Simulation summary

amorphous InGaZnO4 (cooled at 3 K/ps), Ga atom (neighbours O at 1.82, 1.85 and 1.94 Å; nearest metal Zn at 2.84 Å; 1.83 Å from the defect) with the most spin in its sphere at an O vacancy holding one H (charge 0; as H on metal; the missing O was bonded to 1 In, 1 Ga and 2 Zn; nearest metals Ga at 1.8 Å, Zn at 2.1 Å, In at 2.4 Å, Zn at 2.5 Å and Ga at 3.5 Å) / DFT (r2SCAN) (remark: a learned potential made the glass; it may ionize in a larger cell; this form is never the stable one in HSE06) / net s spin on the atom (in its PAW sphere) 0.082 electrons / net p spin on the atom (in its PAW sphere) 0.095 electrons / net d spin on the atom (in its PAW sphere) 0.012 electrons